Computed values

Within r2SCAN meta-GGA, a (110) slab of half-Heusler TiFeTe (treated as non-magnetic) is found to have a surface formation energy of 1.6 J/m^2.
The (21-31) surface of ScCuSi (space group P-62m) was studied in r2SCAN meta-GGA, where its surface formation energy equals 1.8 J/m^2.
Within r2SCAN meta-GGA, a (10-1) slab of Cd2Ge2As3N (space group C2, #5) is found to have a surface formation energy of 0.6 J/m^2.
The (221) surface of A15 V3Ir (space group Pm-3n) was studied in r2SCAN meta-GGA, where its surface formation energy equals 3.5 J/m^2.
Within r2SCAN+U, a (001) slab of Fe2NiO4 (space group P4122, #91) (remark: may be polar) is found to have a surface formation energy of 1.6 J/m^2.
A (001) slab of Cu3Ta (space group P4/mmm, #123) was studied in r2SCAN meta-GGA, where its surface formation energy equals 1.8 J/m^2.
Within r2SCAN meta-GGA, a (100) slab of L12-ordered PtFe3 is found to have a surface formation energy of 2.3 J/m^2.
A (111) slab of TiLa2N3 (space group Cmcm, #63) was studied in r2SCAN meta-GGA (remark: perhaps lowered by a distortion), where its surface formation energy equals 0.9 J/m^2.
Within r2SCAN+rVV10, a (001) slab of MgSeO3 (space group Pnma, #62) is found to have a surface formation energy of 0.5 J/m^2.
A (110) slab of ZrBi12O20 (space group I23, #197) was studied in r2SCAN meta-GGA (remark: may be polar), where its surface formation energy equals 0.7 J/m^2.
The (001) surface of NbMoAl6 (space group P4/mmm) was studied in r2SCAN meta-GGA, where its surface formation energy equals 2.0 J/m^2.
A (110) slab of stannite SnBeCu2S4 was studied in r2SCAN meta-GGA (remark: may be polar), where its surface formation energy equals 0.6 J/m^2.
Within r2SCAN meta-GGA, a (101) slab of SnCaSr (space group Pnma, #62) is found to have a surface formation energy of 0.7 J/m^2.
The (10-12) surface of θ-Ni2Si (space group P63/mmc) (no spin) was studied in r2SCAN meta-GGA, where its surface formation energy equals 2.0 J/m^2.
A (110) slab of Sr2PbO4-type SnCd2O4 was studied in r2SCAN+rVV10, where its surface formation energy equals 1.6 J/m^2.
Within r2SCAN meta-GGA, the (0001) surface of hexagonal MnNiGe (space group P63/mmc) is found to have a surface formation energy of 1.2 J/m^2.